Computed values

The reaction B-N + HF → B-F + H-N of one molecule with one B-N bond in amorphous SiBCN with 8% H (modelled as Si28B24N54C8H10) (at one 1.51 Å bond picked as typical, with the attacked B bonded to 2 N and 1 C, and the leaving N to 1 B and 2 Si at angles of 124° and 140° to the bond) was studied in PBE0-D3(BJ) on r2SCAN+rVV10 geometries (remark: the glass is a bond-switching model; this glass's gap and easiest reactions may be those of defects; the attacked bond doesn't fully break), where its theoretical Γ-point band gap of the cell at the transition state equals 3.85 eV and its theoretical HOMO–LUMO gap of the product cell at Γ equals 3.88 eV.